hexagonal Mg$_{3}$CoAl$_{3}$Ge$_{2}$ (P$\bar{6}$2m) was studied in r2SCAN, where its field gradient Vzz (Mg) equals -1.08 ×10²¹ V/m², its field gradient's asymmetry (Mg) equals 0.44, its quadrupole coupling size (Mg) equals 5.19 MHz, its highest NQR line (Mg) equals 1.50 MHz, its field gradient Vzz (Co) equals 4.86 ×10²¹ V/m² and its field gradient's asymmetry (Co) equals 0.00.

IrSbTe (Pca21) was studied in r2SCAN, where its field gradient Vzz (Sb) equals 33.6 ×10²¹ V/m², its field gradient's asymmetry (Sb) equals 0.01, its quadrupole coupling size (Sb) equals 441 MHz, its highest NQR line (Sb) equals 132 MHz, its field gradient Vzz (Te) equals 6.46 ×10²¹ V/m² and its field gradient's asymmetry (Te) equals 0.15.

ZrMnSi (P-62m) was studied in r2SCAN, where its field gradient Vzz (Zr) equals 1.34 ×10²¹ V/m², its field gradient's asymmetry (Zr) equals 0.49, its quadrupole coupling size (Zr) equals 5.69 MHz, its highest NQR line (Zr) equals 1.64 MHz, its field gradient Vzz (Mn) equals 1.36 ×10²¹ V/m² and its field gradient's asymmetry (Mn) equals 0.18.

Pd2NiSi (Cmcm) was studied in r2SCAN, where its field gradient Vzz (Pd) equals 2.44 ×10²¹ V/m², its field gradient's asymmetry (Pd) equals 0.10, its quadrupole coupling size (Pd) equals 39.0 MHz, its highest NQR line (Pd) equals 11.7 MHz, its field gradient Vzz (Ni) equals 4.19 ×10²¹ V/m² and its field gradient's asymmetry (Ni) equals 0.74.

Within r2SCAN, monoclinic Ti$_{2}$Ta$_{2}$Nb$_{3}$ (C2/m) is found to have a field gradient Vzz (Ti) of -0.58 ×10²¹ V/m², a field gradient's asymmetry (Ti) of 0.88, a quadrupole coupling size (Ti) of 3.49 MHz, a highest NQR line (Ti) of 0.685 MHz, a field gradient Vzz (Ta) of 11.0 ×10²¹ V/m² and a field gradient's asymmetry (Ta) of 0.45.

ZrTa5 (Cmmm) was studied in r2SCAN, where its field gradient Vzz (Zr) equals 3.84 ×10²¹ V/m², its field gradient's asymmetry (Zr) equals 0.28, its quadrupole coupling size (Zr) equals 16.3 MHz and its highest NQR line (Zr) equals 4.83 MHz.

orthorhombic Sr$_{2}$Mn$_{2}$O$_{5}$ (Cmmm) was studied in r2SCAN+U, where its field gradient Vzz (Sr) equals 5.30 ×10²¹ V/m², its field gradient's asymmetry (Sr) equals 0.37, its quadrupole coupling size (Sr) equals 39.1 MHz and its highest NQR line (Sr) equals 6.45 MHz.

trigonal LaYIr$_{2}$Ga$_{2}$ (P$\bar{3}$m1) was studied in r2SCAN, where its field gradient Vzz (Ga) equals 16.5 ×10²¹ V/m², its field gradient's asymmetry (Ga) equals 0.00, its quadrupole coupling size (Ga) equals 68.1 MHz and its highest NQR line (Ga) equals 34.1 MHz.

trigonal CsAl(SeO$_{4}$)$_{2}$ (P$\bar{3}$) was studied in r2SCAN, where its field gradient Vzz (Cs) equals 5.56 ×10²¹ V/m², its field gradient's asymmetry (Cs) equals 0.00, its quadrupole coupling size (Cs) equals 0.461 MHz, its highest NQR line (Cs) equals 0.099 MHz, its field gradient Vzz (Al) equals -0.025 ×10²¹ V/m² and its field gradient's asymmetry (Al) equals 0.00.

La2Zn4Ga3Ge (P-4m2) was studied in r2SCAN, where its field gradient Vzz (La) equals 4.93 ×10²¹ V/m², its field gradient's asymmetry (La) equals 0.50, its quadrupole coupling size (La) equals 24.5 MHz, its highest NQR line (La) equals 5.12 MHz, its field gradient Vzz (Ge) equals -9.60 ×10²¹ V/m² and its field gradient's asymmetry (Ge) equals 0.00.

Within r2SCAN, tetragonal Sr$_{3}$ZnON$_{2}$ (P4/mmm) is found to have a field gradient Vzz (Zn) of -20.5 ×10²¹ V/m², a field gradient's asymmetry (Zn) of 0.00, a quadrupole coupling size (Zn) of 60.4 MHz, a highest NQR line (Zn) of 18.1 MHz, a field gradient Vzz (O) of -2.20 ×10²¹ V/m² and a field gradient's asymmetry (O) of 0.00.

Within r2SCAN, orthorhombic Y$_{4}$Rh$_{3}$Ge (Pmm2) is found to have a field gradient Vzz (Ge) of -0.76 ×10²¹ V/m², a field gradient's asymmetry (Ge) of 0.18, a quadrupole coupling size (Ge) of 3.61 MHz and a highest NQR line (Ge) of 0.600 MHz.

tetragonal KBr$_{2}$F (P4/mmm) was studied in r2SCAN+rVV10, where its field gradient Vzz (K) equals 2.74 ×10²¹ V/m², its field gradient's asymmetry (K) equals 0.00, its quadrupole coupling size (K) equals 4.00 MHz, its highest NQR line (K) equals 2.00 MHz, its field gradient Vzz (Br) equals 100 ×10²¹ V/m² and its field gradient's asymmetry (Br) equals 0.00.

VCo6Ga5 (Cmmm) was studied in r2SCAN, where its field gradient Vzz (V) equals 0.67 ×10²¹ V/m², its field gradient's asymmetry (V) equals 0.40, its quadrupole coupling size (V) equals 0.848 MHz and its highest NQR line (V) equals 0.179 MHz.

Within r2SCAN, tetragonal YNi$_{2}$Cu$_{4}$ (I4/mmm) is found to have a field gradient Vzz (Cu) of 4.53 ×10²¹ V/m², a field gradient's asymmetry (Cu) of 0.93, a quadrupole coupling size (Cu) of 24.1 MHz and a highest NQR line (Cu) of 13.7 MHz.

rhombohedral Na$_{3}$Ag$_{3}$ZnCl$_{8}$ (R$\bar{3}$m) was studied in r2SCAN, where its field gradient Vzz (Zn) equals 0.137 ×10²¹ V/m², its field gradient's asymmetry (Zn) equals 0.02, its quadrupole coupling size (Zn) equals 0.405 MHz and its highest NQR line (Zn) equals 0.121 MHz.

triclinic CuAuZn$_{6}$ (P$\bar{1}$) was studied in r2SCAN, where its field gradient Vzz (Cu) equals 2.35 ×10²¹ V/m², its field gradient's asymmetry (Cu) equals 0.03, its quadrupole coupling size (Cu) equals 12.5 MHz and its highest NQR line (Cu) equals 6.25 MHz.

tetragonal Pt$_{4}$B (I4$_{1}$/amd) was studied in r2SCAN, where its field gradient Vzz (B) equals 1.41 ×10²¹ V/m², its field gradient's asymmetry (B) equals 0.00, its quadrupole coupling size (B) equals 1.38 MHz and its highest NQR line (B) equals 0.692 MHz.

monoclinic Cs$_{6}$Au$_{2}$H$_{3}$Cl (C2/m) was studied in r2SCAN+rVV10, where its field gradient Vzz (Cl) equals -0.28 ×10²¹ V/m², its field gradient's asymmetry (Cl) equals 0.93, its quadrupole coupling size (Cl) equals 0.548 MHz and its highest NQR line (Cl) equals 0.311 MHz.

cubic Tb$_{3}$Ni$_{6}$Al$_{2}$ (Im$\bar{3}$m) was studied in r2SCAN, where its field gradient Vzz (Ni) equals -2.86 ×10²¹ V/m², its field gradient's asymmetry (Ni) equals 0.11, its quadrupole coupling size (Ni) equals 11.2 MHz, its highest NQR line (Ni) equals 5.62 MHz, its field gradient Vzz (Al) equals 1.95 ×10²¹ V/m² and its field gradient's asymmetry (Al) equals 0.00.

Within r2SCAN, orthorhombic ordered Mg$_{0.25}$Zn$_{0.75}$O (Pmn2$_{1}$) is found to have a field gradient Vzz (Mg) of 0.30 ×10²¹ V/m², a field gradient's asymmetry (Mg) of 0.16, a quadrupole coupling size (Mg) of 1.42 MHz and a highest NQR line (Mg) of 0.425 MHz.

Within r2SCAN, Zr2GaN (R3m) is found to have a field gradient Vzz (Ga) of -16.0 ×10²¹ V/m², a field gradient's asymmetry (Ga) of 0.00, a quadrupole coupling size (Ga) of 66.2 MHz, a highest NQR line (Ga) of 33.1 MHz, a field gradient Vzz (N) of -0.12 ×10²¹ V/m² and a field gradient's asymmetry (N) of 0.00.

cubic MgNbNi$_{4}$ (F$\bar{4}$3m) was studied in r2SCAN, where its field gradient Vzz (Mg) equals 0.00 ×10²¹ V/m², its field gradient Vzz (Nb) equals 0.00 ×10²¹ V/m², its field gradient Vzz (Ni) equals -4.01 ×10²¹ V/m², its field gradient's asymmetry (Ni) equals 0.00, its quadrupole coupling size (Ni) equals 15.7 MHz and its highest NQR line (Ni) equals 7.86 MHz.

Within r2SCAN+rVV10, monoclinic RhVTe$_{4}$ (Cm) is found to have a field gradient Vzz (Rh) of 1.96 ×10²¹ V/m², a field gradient's asymmetry (Rh) of 0.16, a field gradient Vzz (V) of 2.04 ×10²¹ V/m², a field gradient's asymmetry (V) of 0.56, a quadrupole coupling size (V) of 2.56 MHz and a highest NQR line (V) of 0.531 MHz.